DFT results

With r2SCAN meta-GGA, we obtain for La2Cu4Zn3Ga in P-4m2 a lightness (L*) of 85, a CIE a* of 0.00, a CIE 1976 b* coordinate of 8 and a C* value in CIELAB color space of 8.
With r²SCAN+rVV10, we obtain for Tl2InNpS4 in P2/m a volume of 25.6 Å³/atom.
With r2SCAN meta-GGA, we obtain for Ni4Pt5Zn in P4/mmm an elastic shear modulus of 91.6 GPa, a Young's modulus E of 241 GPa, a Poisson ratio of 0.32, a D_calc of 15.9 g/cm^3, a bulk modulus under hydrostatic loading of 221 GPa and a universal anisotropic index of 0.54.
Calculations on KNpAs2O8 in C2/m, No. 12 with r²SCAN+U yield a magnetic moment at the Np site of 1.81 μ_B.
With r2SCAN meta-GGA, we obtain for LaCuAgSn2 in I-4m2 an E_f of -0.45 eV per atom.
With r²SCAN+rVV10, we obtain for the sodium scandium hafnium selenide Na2Sc2HfSe6 in C2/m, No. 12 a formation energy relative to the convex hull of 5 meV per atom, an atomization energy per atom of 4.81 eV per atom, a D_calc of 4.91 g/cm^3 and an energy of formation including the spin-orbit interaction of -1.758 eV per atom.
Calculations on the sodium lead iodide Na2Pb3I8 in C2/m, No. 12 with r²SCAN+rVV10 yield an average Bader volume per Na atom of 10.4 Å³, an average Bader volume per Pb atom of 26.8 Å³ and an average Bader volume per I atom of 53.0 Å³.
Calculations on the tantalum platinum nitride Ta3PtN in P21/m, No. 11 with r2SCAN meta-GGA yield an interband ε_2 at 0.5 eV of 72, an interband ε_2 at 0.75 eV of 46, an interband ε_2 at 1 eV of 32, an interband ε_2 at 1.25 eV of 26, an interband ε_2 at 1.5 eV of 27 and an interband ε_2 at 2 eV of 20.